Computed values

silver calcium arsenide (Ag<sub>4</sub>CaAs<sub>2</sub>) (R-3m), in the Ag<sub>4</sub>CaSb<sub>2</sub> lattice | vdW-DF-cx | calculated E<sub>g</sub>: 0.00 eV
intermetallic MgTaAu<sub>2</sub> (I4/mmm), in the MgTaIr<sub>2</sub> lattice | r²SCAN | room-temperature resistivity: 23.9 micro-ohm cm
Pd4SiGe3 (Pmm2) | r²SCAN | minimum optical phonon frequency ω<sub>min</sub> at the Γ point (imaginary modes negative): -54.44 cm⁻¹
magnesium phosphide (Mg<sub>3</sub>P<sub>2</sub>) (P-3m1) | GGA-PBEsol | c<sub>13</sub>: 33.25 GPa | c<sub>33</sub>: 104.0 GPa | c<sub>44</sub>: 33.30 GPa | Hill-averaged Poisson ratio: 0.297 | isotropic aggregate V<sub>P</sub>: 6.701 km/s | shear sound speed (polycrystalline): 3.603 km/s
Cl2 Cu1 O2 Sn2 (C2/m) | r2SCAN+rVV10 | magnetic moment: 0.14 μB/atom
2H-NbS<sub>2</sub>, -1.2% biaxial strain parallel to (0001) | HSE06+D3(BJ) | average DOS within approximately ±0.2 eV of the Fermi level: 0.673 states/eV per atom | E(ε) − E(0): 4.218 meV atom⁻¹ | direction-averaged in-plane stress σ<sub>ip</sub> (positive for tension): -3.490 GPa
CdHgZn2Se4 (R3m) | r²SCAN | hole eff. mass (directional harmonic avg.): 0.196 mₑ
intermetallic TaRh (P4/mmm) | rMS-RPBEl | average DOS within approximately ±0.2 eV of the Fermi level: 0.742 states/eV per atom | mean Fermi speed: 6.284 10⁵ m/s
YHfRuIr (I4/mmm) | HSE | calculated E<sub>g</sub>: 0.00 eV
lanthanum iron silicide (LaFeSi<sub>3</sub>) (Fmm2) | BEEF-vdW | mean atomic volume: 17.0 Å^3/atom
indium gallium telluride (InGaTe) (P3m1), -2% strain applied along the [0001] axis | r²SCAN (remark: without LO-TO splitting) | top zone-centre optical mode: 132 cm⁻¹
barium gallium tantalum oxide (Ba<sub>2</sub>GaTaO<sub>6</sub>) (Fm-3m), in the Ba<sub>2</sub>InTaO<sub>6</sub> lattice | GGA-PBEsol | minimum optical phonon frequency ω<sub>min</sub> at the Γ point (imaginary modes negative): 100.8 cm⁻¹ | average high-frequency dielectric constant: 4.997 | static refractive index n(0) averaged over directions: 2.236 | refractive index difference n<sub>e</sub> − n<sub>o</sub>: 0.000
Al1 As1 Ga1 N1 (P3m1), at a pressure of 9 GPa | HSE | average DOS within approximately ±0.2 eV of the Fermi level: 0.089 states/eV per atom
MgCdSnS3 (P3m1), +0.5% biaxial strain in the (11-20) plane | HSE | out-of-plane strain ε<sub>⊥</sub> for the (11-20) orientation: -0.432 %
intermetallic MgZrRhZn (F-43m) | GGA-PBEsol | compression modulus: 125 GPa
Al2 In3 P4 Sb1 (R3m) | PET-MAD-S 1.6 (machine-learned potential) | c<sub>44</sub>: 28.23 GPa | Hill-averaged Poisson ratio: 0.295 | Vickers hardness predicted by an empirical model: 4.612 GPa | isotropic aggregate V<sub>P</sub>: 4.970 km/s | shear sound speed (polycrystalline): 2.678 km/s | Debye temperature from elastic wave velocities: 303.9 K